Calculated properties

barium bismuth oxide Ba₂Bi₂O₇ [No. 12] / WC (remark: doubtful: it includes the strain energy of another functional's geometry) / formation energy per atom -1.53 eV atom⁻¹
WMo2S6 [P-6m2] / r²SCAN+D3(BJ) / a-axis length 3.168 angstrom / c-axis lattice parameter 19.08 angstrom / ρ_calc 5.687 g/cm^3 / mean NN distance 2.402 angstrom
zinc-blende gallium(III) nitride, -2.4% uniaxial deformation along [110], cell otherwise fixed / Tersoff (force field) / energy difference ΔE with respect to the unstrained lattice 7.458 meV atom⁻¹ / uniaxial normal stress (compression negative) -8.855 GPa
Co-Pt-Ni compound Co₃Pt₂Ni [No. 156], in the Ru₃Pt₂Ni lattice / PBEsol / magnetic moment 1.13 Bohr magnetons per atom
Ga₈P₂As₄BiSb [No. 121] / HSE06 / calculated Eg 0.78 eV
Sr2TiPtO6 [I4/m] / LDA (remark: doubtful: it includes the strain energy of another functional's geometry) / formation energy per atom -2.72 eV atom⁻¹
Ti-Mn-Ga compound TiMn₂Ga [No. 123] / MACE-MPA-0 (machine-learned potential) (remark: without LO-TO splitting) / ω_max(Γ) 245 cm⁻¹
Ti-Mg compound Ti₄Mg₃ [No. 139] / GAM / formation energy per atom 0.02 eV atom⁻¹
magnesium lead tin selenide MgPbSn₂Se₄ [No. 10], shear strain of +5.4% between the [100] and [010] directions / LDA / energy difference ΔE with respect to the unstrained lattice 7.130 meV atom⁻¹ / shear stress component 1.675 GPa
niobium titanium tantalum carbide Nb₂TiTa₂C₅ [No. 160], pressurized to 8 GPa / rSCAN / N(E) within ~0.2 eV of EF 0.289 states/eV per atom
stibnite (antimony(III) sulfide) / HSE06+D3 / longest Sb–X distance (X = first-shell neighbor) 2.821 angstrom
scandium nickel telluride Sc₇Ni₂Te₂ [No. 44], [100] axis strained uniaxially by -1.5% / HSE06 / N(E) within ~0.4 eV of EF 0.583 states/eV per atom / energy difference ΔE with respect to the unstrained lattice 1.635 meV atom⁻¹ / uniaxial normal stress (compression negative) -1.673 GPa